Calculated properties

MgCN2 (P63/mmc), (11-20) surface, 6.5 Å film by PBEsol -> E_vac − E_VBM 5.48 eV